Computed values

- Mo(C6H6)(CO)2* fragmentation step giving Mo(CO)2* + C6H6* on an Mo(110) slab: rev-vdW-DF2 (remark: this method missed its lab check; a much lower path may exist; DFT didn't follow the whole path) activation barrier from the adsorbed reactant 2.27 eV
- process Mo(NH)Br3(a) → Mo(HBr)NBr2(a) on a β-Mo2N(001) slab terminated by Mo/N: optB88-vdW//rev-vdW-DF2 (remark: the same calculation in rev-vdW-DF2 missed its lab check; the program warned about an electronic state) activation barrier from the adsorbed reactant 2.63 eV
- surface reaction CH2CCHCCH2* → CH2CCHCCH* + H* on the Si-terminated PtSi(011) surface (axes b < a < c): rev-vdW-DF2 (remark: this method missed its lab check) activation barrier from the adsorbed reactant 1.31 eV
- the reaction Ru(Me-amd)2(CO)2* → Ru(Me-amd)(CO)2* + Me-amd* on Ru(0001) precovered with 5.0 H per nm², 1.59 nm² cell, Me-amd: N,N'-dimethylacetamidinate: optB88-vdW//rev-vdW-DF2 (remark: the same calculation in rev-vdW-DF2 missed its lab check on clean surfaces' barriers; the search may have missed a lower arrangement of the layer; DFT didn't follow the whole path) activation barrier from the adsorbed reactant 0.19 eV, energy of the transition state relative to the gas-phase reactant -3.30 eV
- dissociation of adsorbed SiH3SiHSiH3 into adsorbed SiH3SiH and SiH3 on the Si-terminated C54 TiSi2(111) surface: RPBE//rev-vdW-DF2 (remark: the saddle has no imaginary mode on a rigid slab) activation barrier from the adsorbed reactant 0.55 eV
- *CH3CH2CH2CH3 → *CH3CH2CH2CH2 + *H over Ir(111): RPBE//rev-vdW-DF2 (remark: the reactant is unbound in this method, so this means little) activation barrier from the adsorbed reactant 0.81 eV
- the reaction Al(acac)I* → Al(acac)* + I* on Al-terminated θ-CuAl2(001), acac: acetylacetonate: RPBE//rev-vdW-DF2 (remark: the surface itself rearranges; the top lies below the separated reactants or products) activation barrier from the adsorbed reactant 0.68 eV
- dissociation of adsorbed cyclo[CCCH2CH2CCHCH2CH] into cyclo[CCCH2CH2CCCH2CH]* and H* on Rh(211): rev-vdW-DF2 (remark: this method missed its lab check) activation barrier from the adsorbed reactant 0.28 eV
- reaction SiH* → H* + Si* on Ru/Si-terminated CsCl-type RuSi(110): optB88-vdW//rev-vdW-DF2 (remark: the same calculation in rev-vdW-DF2 missed its lab check) activation barrier from the adsorbed reactant 0.46 eV
- OH* + * → H* + O* on Al-terminated Al3Ti(110), with * a surface site: r²SCAN+rVV10//rev-vdW-DF2 (remark: the same calculation in rev-vdW-DF2 missed its lab check) activation barrier from the adsorbed reactant 0.64 eV
- the reaction CH2CHC* → CHCHC* + H* on Si-terminated IrSi(011) (axes b < a < c): RPBE//rev-vdW-DF2 activation barrier from the adsorbed reactant 0.96 eV
- the reaction HCN* → CN* + H* on Si-terminated NiSi2(111): RPBE//rev-vdW-DF2 activation barrier from the adsorbed reactant 0.78 eV, energy of the transition state relative to the gas-phase reactant 0.45 eV
- reaction Ni(CH2CHCH2)(Cp)* → Ni(CH2CHCH2)* + (Cp)* on Ni/Si-terminated NiSi(111): optB88-vdW//rev-vdW-DF2 (remark: the same calculation in rev-vdW-DF2 missed its lab check; DFT didn't follow the whole path) activation barrier from the adsorbed reactant 0.41 eV, energy of the transition state relative to the gas-phase reactant -1.63 eV
- MoOI4_ads → MoI4_ads + O_ads on silicon-terminated tetragonal MoSi2(112): optB88-vdW//rev-vdW-DF2 (remark: the same calculation in rev-vdW-DF2 missed its lab check; the surface itself rearranges; an earlier saddle may be higher) activation barrier from the adsorbed reactant 0.24 eV
- the reaction Ta(CH2)(CH3)* → Ta(CH3)* + CH2* on Si-terminated TaSi2(10-12): optB88-vdW//rev-vdW-DF2 (remark: the same calculation in rev-vdW-DF2 missed its lab check) activation barrier from the adsorbed reactant 0.94 eV
- the reaction BH2Cl* → BHCl* + H* on Ni(111): rev-vdW-DF2 (remark: this method missed its lab check) activation barrier from the adsorbed reactant 0.17 eV, energy of the transition state relative to the gas-phase reactant -1.73 eV
- reaction Al(Me-amd)(CH3)* → Al(Me-amd)* + CH3* on Al-terminated RuAl(100), Me-amd: N,N'-dimethylacetamidinate: optB88-vdW//rev-vdW-DF2 (remark: the same calculation in rev-vdW-DF2 missed its lab check) activation barrier from the adsorbed reactant 1.29 eV
- reaction AlCpCl2* → AlCpCl* + Cl* on Al/Rh-terminated RhAl(110): RPBE//rev-vdW-DF2 activation barrier from the adsorbed reactant 0.30 eV, energy of the transition state relative to the gas-phase reactant -0.59 eV
- reaction AlH2(iPr-amd)* → AlH(iPr-amd)* + H* on Al/Ni-terminated NiAl(110), iPr-amd: N,N'-diisopropylacetamidinate: RPBE//rev-vdW-DF2 activation barrier from the adsorbed reactant 0.08 eV, energy of the transition state relative to the gas-phase reactant -1.03 eV